Simulation summary

1. Hg2TeF5 in Cm: DFT (LDA) magnetization M 0.00 μB per atom
2. Cs2Rb4Mn2O5 in P42/mnm: r2SCAN+U magnetization M 0.00 μB per atom
3. LaPaO4 in I41/amd: hybrid DFT (HSE06) magnetization M 0.00 μB per atom
4. silver bismuth ditelluride in R3m, #160: DFT (r2SCAN) magnetization M 0.00 μB per atom